Simulation summary

Cs2LiGaF6 (space group P-3m1)
functional: r²SCAN
nuclear quadrupole resonance (NQR) frequency of lithium-7: 0.054 MHz
⁷Li QCC: 0.108 MHz

Li5Mg2N3 (space group R-3m)
functional: r²SCAN
nuclear quadrupole resonance (NQR) frequency of lithium-7: 0.377 MHz
⁷Li QCC: 0.753 MHz

Li7Mg4N5 (space group R-3m)
functional: r²SCAN
nuclear quadrupole resonance (NQR) frequency of lithium-7: 0.401 MHz
⁷Li QCC: 0.803 MHz